Calculated properties

Cl at a Si site of the [001] Σ5 (310) symmetric tilt grain boundary in C1 (CaF2-type) CoSi₂, ground-state solute position, one solute per 0.89 nm² of boundary / DFT (r2SCAN) / minimum Cl-Co distance from the solute: 2.17 Å / minimum Cl-Si distance from the solute: 2.37 Å / Cl solute charge from Bader analysis: -0.78 e / Voronoi volume of the Cl solute: 17.1 Å^3